DFT results

Calculations on an Al atom (in CH3Al; bonded to C, and to 3 O of the surface) of reacted AlMe3 (split into CH3Al (on O) and 2 × CH3 (on Al)) on bare α-Al₂O₃ (0001) substrate (θ = 0.73 nm⁻²) with r²SCAN ΔSCF on r²SCAN+rVV10 geometries (remark: not checked against measurements; other products may be lower) yield a core-level Al 2p3/2 binding-energy shift (relative to Al bonded to 3 C in gaseous AlMe3) of -0.47 eV, an initial-state part of the Al 2p3/2 shift (relative to Al bonded to 3 C in gaseous AlMe3) of 0.56 eV and a final-state (screening) part of the Al 2p3/2 shift (relative to Al bonded to 3 C in gaseous AlMe3) of -1.03 eV. With RPBE ΔSCF on r²SCAN+rVV10 geometries, we obtain for a surface Al atom (bonded to 6 Ni and 4 Al, and to N and Si of the adsorbate; level with the adsorbate-free surface's top heavy atom) beside reacted trisilylamine (split into H7NSi3 (on Al and Ni) and 2 × H (on Ni)) on bare NiAl(110) (coverage 1.08 per nm²) (remark: its lab check passed, but had no case like this; other products may be lower) a core-level Al 2p3/2 binding-energy shift (relative to the substrate's own line) of 0.59 eV. Calculations on a surface Al atom (bonded to 3 N, and to O of the adsorbate; level with the adsorbate-free surface's top heavy atom) beside intact adsorbed MoO2Cl2 on bare AlN(10-10) (coverage 1.08 per nm²) with r²SCAN ΔSCF on r²SCAN+rVV10 geometries (remark: its lab check passed, but had no case like this; partly dissociated, with a bond stretched by over 18%; at best metastable, as a reacted form is lower) yield a core-level Al 2p3/2 binding-energy shift (relative to the substrate's own line) of 0.31 eV, an initial-state part of the Al 2p3/2 shift (relative to the substrate's own line) of 0.13 eV and a final-state (screening) part of the Al 2p3/2 shift (relative to the substrate's own line) of 0.18 eV. Calculations on a surface Al atom (bonded to 6 Ru and 4 Al, and to Cl of the adsorbate; 0.1 Å below the adsorbate-free surface's top heavy atom) beside intact adsorbed WCl6 on clean RuAl(110) surface (θ = 1.00 nm⁻²) with PBEsol ΔSCF on r²SCAN+rVV10 geometries (remark: its lab check passed, but had no case like this; at best metastable, as a reacted form is lower) yield a core-level Al 2p3/2 binding-energy shift (relative to the substrate's own line) of 0.55 eV.